DFT results

PBEsol on HSE06 geometries gives chlorine replacing oxygen neighboring silicon replacing zirconium in baddeleyite (O₂Zr) (charge 0, spin 1/2, on the O site with 3 Zr at a mean 2.09 Å, about C1 symmetry, nucleus: Zr with 6 O at 2.11 to 2.30 Å and 1 Cl at 2.54 Å, with the most spin) (remark: hardly checked against measurements for such a metal; this charge is never the stable one; the orbital term is left out, and may be large; the isotropic part lacks core polarization) an axial hyperfine parameter b of ⁹¹Zr (defined by A∥ = a + 2b) of -8.93 MHz. r²SCAN+rVV10 gives a free-standing (0001) film of 10 cation layers cut from wurtzite (P63mc) GaN (2×2 cell, with 1 × (N³⁻ added on the positive face and N³⁻ taken off on the negative face) per 35 Å² cell) (remark: not checked against measurements) a tensile (+) or compressive (−) surface stress along the cell's 6.37 Å axis of -0.63 N/m, a surface stress perpendicular to the 6.37 Å cell edge (tensile positive) of -0.64 N/m and an absolute in-plane shear surface stress parallel to the 6.37 Å cell edge of 0.00 N/m.